DFT results

compound & space group & functional & shear modulus [GPa] & Young's modulus [GPa] \\
\hline
Z-phase CrTaN & P4/nmm & DFT (r2SCAN) & 181 & 443 \\
perovskite CdHfO3 & - & DFT (r2SCAN) & 86 & 223 \\
KTl3Zn2B4O10 & P-1 & DFT (r2SCAN) & 9 & 24 \\
Pr3IrTe2 & C2/m & DFT (r2SCAN) & 28 & 72 \\
Mn13V2O30 & R-3 & r2SCAN+U+rVV10 & 34 & 86 \\
Eu6TeO12 & R-3 & DFT (r2SCAN) & 66 & 170 \\
YNi & Cmcm & DFT (r2SCAN) & 22 & 60 \\
Al7As4PS3 & Pmc21 & r2SCAN+rVV10 & 33 & 83 \\